Simulation summary

| Crystal | Space group | Case | Theory | Remark | Result | expt. |
|---|---|---|---|---|---|---|
| Ru4ScDySi2C2 | Amm2 | - | r2SCAN | - | bulk modulus B 199 GPa | - |
| La2Si2O7/GaN | - | - | r2SCAN with hybrid band edges | a learned potential made the glass | valence-band offset ΔE_v (barrier for holes) 0.967 eV | - |
| F-43m GaN(110)/F-43m SiGe(110) | - | - | r2SCAN+rVV10 with HSE06 band edges | - | ΔE_v (GaN relative to SiGe) -2.22 eV; ΔE_c (GaN relative to SiGe) -0.229 eV | - |
| Sc3InO | Pm-3m | partner: Mg(0001) | PBEsol | - | DFT-PBEsol W_adh for the interface with Mg(0001) 1.89 J m⁻²; PBEsol wetting ratio with Mg(0001) 1.50 | - |
| Re(0001) on YVO4(100) (zircon structure) | - | - | r2SCAN+rVV10 | - | interfacial separation 1.91 Å | - |
| W2B | I4/mcm | - | PBEsol | - | bulk modulus B 349 GPa | - |
| Fm-3m Al(100)/Pnma CaTiO3(010) Schottky contact | - | - | r2SCAN+rVV10 with HSE06 band edges | this method failed a lab check: a barrier's change between two metals on one substrate | barrier height Φ_Bn 0.235 eV; barrier height Φ_Bp 3.69 eV | - |
| Rh(001) on rock salt-structured ZrN(110) | - | - | r2SCAN+rVV10 | - | reversible work per unit area to separate the interface into two free surfaces 4.46 J m⁻²; W_adh (upper limit 2 × metal surface energy) 4.46 J m⁻²; wetting angle 63.2 °; interfacial separation 1.98 Å | - |
| P63mc GaN(10-10) on a P63mc BeO(0001)A substrate | - | - | r2SCAN+rVV10 | - | work per unit area to separate the interface into two free surfaces 1.53 J m⁻²; shortest interatomic distance across the interface 1.71 Å; interface dipole 1.20 eV | - |
| Fm-3m Ag(110)/R-3c Al2O3(01-12) Schottky contact, coincidence cell 2 | - | - | r2SCAN+rVV10 with HSE06 band edges | this method failed a lab check: a barrier's change between two metals on one substrate | barrier height Φ_Bn 3.61 eV; barrier height Φ_Bp 4.58 eV | Ag on Al2O3: Schottky barrier for electrons 2.71 eV (film, 77 K, 2.5 nm thermally grown AlOx tunnel barrier, Fowler-Nordheim tunnelling onset) |
| K3CsGe9 | I4mm | - | r2SCAN | - | density ρ 3.60 g/cm³; E_compound − E_competing phases 34 meV/atom; E_coh 3.09 eV/atom | - |
| SnSe2/CdPSe3 heterobilayer | - | - | HSE06 with r2SCAN's spin-orbit shift | - | calculated energy gap of CdPSe3 2.37 eV; calculated energy gap of SnSe2 1.45 eV | - |
| AlNa4Si7ON11 | P31 | - | r2SCAN | - | magnetization M 0.00 μ_B/atom | - |
| Pnma NaMgF3(001) on Ima2 Ca2Ga2O5(010) | - | - | r2SCAN+rVV10 | - | work per unit area to separate the interface into two free surfaces 1.68 J m⁻²; shortest interatomic distance across the interface 1.94 Å; interface dipole -0.527 eV | - |
| Al3Zr6Hf2Y | P4mm | - | r2SCAN | - | bulk modulus B 95 GPa | - |
| Fm-3m MgO(100)/P63/mmc SrCuAs(10-10) | - | - | r2SCAN+rVV10 with HSE06 band edges | - | ΔE_v (MgO relative to SrCuAs) -3.81 eV; ΔE_c (MgO relative to SrCuAs) 2.36 eV | - |